First-principles data

According to G₀W₀@r²SCAN, triclinic Al4 F22 H8 N2 Rb3 Ta1 (space group P1, triclinic) has a minimum direct G0W0 band gap (r2SCAN starting point) of 9.88 eV and a difference between the direct and fundamental band gaps (G0W0 from r2SCAN) of 0.02 eV.

According to HSE, monoclinic Cu1 La2 O6 Ti1 (space group P2/c, monoclinic) has a V/N of 13.2 Å^3/atom.

According to r²SCAN, ZnBe3WN4 (space group R3m) has a V/N of 8.4 Å^3/atom.

At the r²SCAN level, tetragonal Fe8 Ge1 (space group I4/mmm, tetragonal) shows a V/N of 12.1 Å^3/atom.

According to r²SCAN+U, tetragonal Be1 Mn3 O4 (space group I-42m, tetragonal) has an elastic shear modulus of 46 GPa and a modulus of elasticity in tension of 124 GPa.

At the r²SCAN+rVV10 level, triclinic Ga2 S6 Si1 Zn1 (space group P1, triclinic) shows a ρ_calc of 3.39 g/cc, a ΔE vs. competing phases of 22 meV per atom and a cohesive energy of the solid of 3.93 eV/atom.

At the r²SCAN level, tetragonal Cu3 Mn5 (space group P4/mmm, tetragonal) shows a ρ_calc of 7.23 g/cc, a ΔE vs. competing phases of 94 meV per atom, a cohesive energy of the solid of 3.50 eV/atom and a total DOS at the Fermi energy of 0.48 per eV per atom.

At the r²SCAN+DMFT at 600 K with a fixed double counting, paramagnetic level, Mn2CuHg (space group Fm-3m) (double counting: fixed, bands: r2scan, kelvin: 600) shows a gap in the paramagnetic DMFT spectral function of 0.0 eV, a largest PM-state long-lived site magnetic moment along one axis calculated with DMFT of 3.60 μ_B and a maximum instantaneous local moment along a single axis (DMFT) of 3.71 μ_B.

At the r²SCAN level, orthorhombic C1 Mn2 Mo1(110) (space group Pnma, orthorhombic) shows a WF of 4.21 eV.

At the r²SCAN+rVV10 level, orthorhombic Co1 Ga1 Se3 (space group Cmc2₁, orthorhombic) shows a computed lowest direct bandgap of 0.61 eV.

According to r²SCAN, monoclinic Co3 La2 O7 (space group P2₁, monoclinic) has a heat of formation of -2.24 eV/atom.

At the r²SCAN level, monoclinic Fe1 Mn3 Sc1 Ti1 (space group C2/m, monoclinic) shows a spin-spiral stabilization energy relative to the most stable collinear configuration of 0.0 meV per magnetic atom, a spin rotation per unit length along the spiral propagation direction of 0 ° per nm, a deviation from collinearity of the nearest mutually rotated spins in the spin spiral of 0.00 ° and a relative reduction in the energy cost of a spin twist due to competing magnetic couplings of 5 %.